DFT results

Formula & Symmetry & Case & Functional & Result \\
\hline
ZrSnSSe$_{3}$ & P3m1 & (1+1) SL & SevenNet-l3i5+D3(BJ) (machine-learned potential) & formation enthalpy -0.9 eV/atom \\
Cd2TeSe & C2/m & - & PBE & Te–neighbour distance averaged over the 6 closest atoms 3.059 angstrom \\
Pb$_{2}$Sn$_{2}$S$_{2}$TeSe & Pm & (1+1) SL & optB88-vdW & formation enthalpy -0.5 eV/atom \\
PbSi$_{2}$Ge$_{3}$ & Imm2 & - & SCAN & DOS within ~0.4 eV of E$_{F}$ 0.071 states/eV per atom \\
Cs2CdPbF6 & R-3m & 2 + 2 superlattice & SCAN & computed band gap 3.8 eV \\
intermetallic CuAgIn$_{5}$Sn & P4mm & (1+1) SL & r²SCAN & DOS within ~0.4 eV of E$_{F}$ 0.367 states/eV per atom \\
Ta2SiS2 & - & sheet, two layers, parallel, S over S & PBE+D3(BJ) & DOS within ~0.2 eV of E$_{F}$ 0.345 states/eV per atom; bilayer binding energy 0.390 J/m² \\
GeSe2 & - & sheet & PBE+D3(BJ) & formation enthalpy -0.1 eV/atom \\